Computed values

With r2SCAN meta-GGA, we obtain for Ta₄FeSi in P4/mcc a calculated band-gap energy of 0.0 eV. With HSE06+D3, we obtain for PtPS in Pbcn a calculated minimum direct band gap of 2.57 eV, a calculated energy gap including spin-orbit interaction of 2.30 eV and a density ρ of 8.12 g/cc. Calculations on Sc₄GeSe₃ in Pm-3m with r2SCAN+rVV10 yield a density ρ of 5.02 g/cc, a decomposition energy (negative if stable) of 10 meV atom⁻¹, a cohesive energy of the solid of 5.31 eV/atom and a N(EF) of 0.37 per eV per atom. Calculations on Ag at the Cd position in β-CdP₂ in P4₃2₁2 with the study of a defect (r2SCAN, against HSE06's band edges) yield a defect formation energy for a midgap Fermi level, minimized over the allowed atomic chemical potentials of 0.37 eV and a formation energy of the defect on its preferred site (Fermi level at midgap, most favourable chemical potentials) of 0.37 eV. Calculations on DyWB₄ in Pbam with r2SCAN+rVV10 yield an average volume per atom of 10 Å^3/atom. With r2SCAN meta-GGA, we obtain for MgHf₃N₄ in R-3m an average volume per atom of 11 Å^3/atom. Calculations on Al₂Se₃ in P-3m1 with r2SCAN+rVV10 yield an E_exfol of 16.9 meV/Å^2. Calculations on Sr₅Bi₂O₂(102) in P4/mmm with r2SCAN meta-GGA yield a surface energy γ of 0.7 J m-2. Calculations on Zn₄SeS₃ in P-43m with DD-r2SCANH with spin-orbit coupling yield a minimum direct energy gap less the fundamental gap with the dielectric-dependent hybrid DD-r²SCANH of 0.00 eV. Calculations on hexagonal Na₃Sb in P6₃/mmc with r2SCAN+rVV10 yield a calculated band-gap energy of 1.0 eV. As measured, it has a band gap of 1.1 eV (hexagonal, Na3As type, n-type). Calculations on the (10-11) surface of Y3Rh2Au3 in P-62m with r2SCAN meta-GGA yield a surface energy γ of 1.3 J m-2. Calculations on interstitial F in Hf₂MoC₃ in P-3m1 with r2SCAN meta-GGA yield a lattice volume expansion due to a single fluorine interstitial of 15.8 Å^3 and a change in total magnetization of the cell upon insertion of one F atom of 0.00 μ_B.